DFT (PBE) gives a sheet of GeSe (remark: doubtful) an electron affinity (EA) of 3.8 eV.

LAK gives a freestanding sheet of Sb2Te3 (antimony(III) telluride) an electron affinity (EA) of 4.3 eV.

DFT (PBE) predicts that a sheet of Bi4S3Te3 (+2% uniaxial strain in its plane, at right angles to a shortest lattice vector) (remark: doubtful) has an electron affinity (EA) of 4.4 eV.

DFT (r2SCAN) gives a freestanding sheet of PtTe2 (platinum ditelluride) an electron affinity (EA) of 4.1 eV.

DFT (PBEsol) gives a freestanding sheet of Ge4NF4Cl (remark: doubtful) an electron affinity (EA) of 2.3 eV.

DFT (r2SCAN) gives a freestanding sheet of ordered MoS0.5Se1.5 (biaxially strained in plane by +0.75%) (remark: doubtful) an electron affinity (EA) of 4.4 eV.

DFT (r2SCAN) gives a freestanding sheet of PbSe (lead(II) selenide) an electron affinity (EA) of 2.9 eV.

hybrid DFT (HSE06) gives a freestanding sheet of InI (indium(I) iodide) (uniaxial strain εyy = +1%, y in-plane and ⊥ shortest lattice vector) an electron affinity (EA) of 2.5 eV.

HSE06@PBE gives a freestanding sheet of Sb2SSeTe (remark: doubtful) an electron affinity (EA) of 4.8 eV.

HSE06@PBE predicts that a sheet of GeBiSbTe4 (remark: doubtful) has an electron affinity (EA) of 4.5 eV.

DFT (r2SCAN) predicts that a freestanding sheet of InBCO (remark: doubtful) has an electron affinity (EA) of 6.4 eV.

revTPSS predicts that a sheet of Hf2Se3S (+0.8% uniaxial strain along a shortest lattice vector) has an electron affinity (EA) of 5.1 eV.